Compound & Case & Functional & Remark & Result \\
\hline
shorted capacitor of tetragonal (P4mm) BaTiO3 (001) on SrO-ended SrRuO3(001) and under Ir(001) & TiO2-ended film 17 cation planes thick, cubic perovskite SrRuO3 and fcc Ir in-plane matched to the film, abrupt single-domain, polarization pointing down & r²SCAN+rVV10 & the same calculation in HSE06 missed its lab check; sensitive to spin; a band edge is near the Fermi level in r2SCAN+rVV10, so carriers may spill into the film & electron barrier Φ_e at the interface with negative bound polarization charge 0.44 eV; electron Schottky barrier height with polarization pointing toward the interface 0.17 eV; hole Schottky barrier height with polarization pointing away from the interface 1.79 eV; Schottky barrier for holes Φ_Bp (P toward the contact) 2.05 eV \\
shorted MFM stack of RuAl(110)/o-Hf0.5Zr0.5O2(001) (Pca21)/RuAl(110) & 8 cation planes thick, ordered alloy, CsCl-type RuAl strained to fit the film, abrupt single-domain model, polarization counted from cubic fluorite, with 1/2 O removed and 1/2 F added for each outermost cation at its top interface, polarized toward the top interface & HSE06 band edges on the r²SCAN+rVV10 line-up & this method missed its lab check & electron barrier Φ_e at the interface with negative bound polarization charge 2.12 eV; electron Schottky barrier height with polarization pointing toward the interface 2.68 eV; hole Schottky barrier height with polarization pointing away from the interface 3.66 eV; Schottky barrier for holes Φ_Bp (P toward the contact) 3.10 eV \\
short-circuited W(110)/ZrO2(001)/W(110) capacitor with a polar Pca2_1 film & 8 cation planes, bcc W electrodes strained to the film, abrupt interfaces, single domain, P relative to cubic fluorite, top interface with 1/2 O removed and 1/2 F added per outermost cation, P pointing toward the top interface & TASK on r²SCAN+rVV10 geometries & the same calculation in HSE06 missed its lab check & electron barrier Φ_e at the interface with negative bound polarization charge 1.88 eV; electron Schottky barrier height with polarization pointing toward the interface 1.86 eV; hole Schottky barrier height with polarization pointing away from the interface 3.24 eV; Schottky barrier for holes Φ_Bp (P toward the contact) 3.26 eV \\
a shorted capacitor of wurtzite Al0.67Sc0.33N (0001) on Mo(110) and under W(110) & 8 cation planes thick, ordered alloy with zigzag chains of the rarer cation, bcc Mo and bcc W strained to fit the film, abrupt single-domain model, polarized toward the top interface & PBEsol with a finer k-mesh on r²SCAN+rVV10 geometries & the same calculation in HSE06 missed its lab check & electron barrier Φ_e at the interface with negative bound polarization charge 0.86 eV; electron Schottky barrier height with polarization pointing toward the interface 1.23 eV; hole Schottky barrier height with polarization pointing away from the interface 2.01 eV; Schottky barrier for holes Φ_Bp (P toward the contact) 1.64 eV \\
shorted capacitor of wurtzite Al0.67Sc0.33N (0001) on Pt(111) and under W-ended WN(0001) & 8 cation planes thick, ordered alloy with zigzag chains of the rarer cation, fcc Pt and NiAs-type WN strained to fit the film, abrupt single-domain model, polarized toward the top interface & TASK on r²SCAN+rVV10 geometries & the same calculation in HSE06 missed its lab check & electron barrier Φ_e at the interface with negative bound polarization charge 2.29 eV; electron Schottky barrier height with polarization pointing toward the interface 1.90 eV; hole Schottky barrier height with polarization pointing away from the interface 1.58 eV; Schottky barrier for holes Φ_Bp (P toward the contact) 1.98 eV \\
short-circuited Ru(0001)/ZrO2(100)/Ru(0001) capacitor with a tetragonal (P42/nmc) film & 8 cation planes thick, clamped to the polar phase's lattice, pseudocubic indices, fourfold axis in the plane along the polar phase's long axis, hcp Ru strained to fit the film, abrupt single-domain model & PBEsol on r²SCAN+rVV10 geometries & the same calculation in HSE06 missed its lab check; the electrode is strained by up to 5.5%; the film's middle turned polar & electron injection barrier (average of top and bottom contacts) 1.27 eV; hole barrier height averaged over both interfaces 2.56 eV \\
a shorted capacitor of tetragonal (P4mm) BaTiO3 (001) between Pt(001) electrodes & 17 cation planes thick, ending in TiO2, fcc Pt strained to fit the film, abrupt single-domain model, with Hf in place of all the outermost cations at its top interface, polarized toward the top interface, reached by spontaneous reversal from the opposite polarity & TASK on r²SCAN+rVV10 geometries & the same calculation in HSE06 missed its lab check & electron barrier Φ_e at the interface with negative bound polarization charge 0.54 eV; electron Schottky barrier height with polarization pointing toward the interface 0.78 eV; hole Schottky barrier height with polarization pointing away from the interface 2.09 eV; Schottky barrier for holes Φ_Bp (P toward the contact) 1.85 eV \\
a shorted capacitor of tetragonal (P4mm) PbZr0.5Ti0.5O3 (001) between Pd(001) electrodes & 16 cation planes thick, ending in (Zr,Ti)O2 below and PbO above, ordered alloy, fcc Pd strained to fit the film, single domain, polarized toward the top interface & r²SCAN+rVV10 & the same calculation in HSE06 missed its lab check; sensitive to the k-mesh; sensitive to spin & electron barrier Φ_e at the interface with negative bound polarization charge 1.82 eV; electron Schottky barrier height with polarization pointing toward the interface 2.03 eV; hole Schottky barrier height with polarization pointing away from the interface 0.98 eV; Schottky barrier for holes Φ_Bp (P toward the contact) 0.77 eV \\